First-principles data

Task: estimate the r²SCAN+rVV10 result for the ligand transfer F* + SiCl2(CH3)2 → Cl* + SiFCl(CH3)2, which hands Cl to a top Si atom (originally bonded to 3 N and 1 F) on F/NH-terminated β-Si3N4(0001) (6.0 F/nm², 6.0 NH/nm²) (1.50 nm² cell).
Answer: new chlorine–silicon bond length in the product 2.07 angstrom